According to scalar-relativistic PBE0, a pair of neutral Tc and W atoms in vacuum (lowest unrestricted SCF solution located) (remark: unlike r2SCAN's) has a net number of unpaired spins (0.8 Å apart) of 1.
At the optB88-vdW//rev-vdW-DF2 level, SiCl2CH2CHCH2_ad → SiClCH2CHCH2_ad + Cl_ad on δ-Ni2Si (100) (Ni-terminated, axes b < a < c) (remark: the same calculation in rev-vdW-DF2 missed its lab check) shows an activation barrier from the adsorbed reactant of 0.29 eV.